Computed values

Crystal	Space group	System	measured	Method	Result
rhombohedral Li2 Mo2 N4 Zn1	R$\bar{3}$m, No. 166	-	-	r2SCAN	energy of formation -0.60 eV per atom
cubic C1 Np1 Tc3	Pm$\bar{3}$m, No. 221	-	-	r2SCAN	density 12.47 g/cm³; cohesive energy 6.26 eV/atom; states at Fermi level 0.601 per eV per atom
KTi3Bi3Te	R-3m	-	-	r2SCAN	energy of formation -0.50 eV per atom
hexagonal Cl3 Lu1	P6$_{3}$/mmc, No. 194	-	-	HSE06	calculated least direct gap 4.89 eV
trigonal Bi1 Te2	P$\bar{3}$m1, No. 164	wavelength: 250, thickness: 10	-	PBEsol, for the best-conducting or the mean polarisation	energy of the lowest plasmon for the best-conducting or the mean polarisation 5.15 eV
BaZn2S3	P-4m2	-	-	r2SCAN	calculated band gap 1.95 eV
orthorhombic Nb1 Pd1 Si1	Pnma, No. 62	-	-	two-component LDA	positron lifetime in the perfect crystal 116 ps
beta-GaS	-	-	formation enthalpy = -50 kcal/mol (298 K)	vdW-DF-cx	energy of formation -0.67 eV per atom
cubic Ru2 Ti1 V1	Fm$\bar{3}$m, No. 225	-	-	r2SCAN	net moment 0.00 μB per atom
orthorhombic Al5 Ga2 Ge3 Sb6	Imm2, No. 44	-	-	PBEsol, at 300 K with vibrations	volume at 300 K with vibrations by PBEsol 27.67 Å³ per atom
NaPbF3	R3c	-	-	r2SCAN	net moment 0.00 μB per atom
trigonal Br1 In1 Sb2 Se4	P3m1, No. 156	-	-	r²SCAN+rVV10	mean electron mass 0.19 electron masses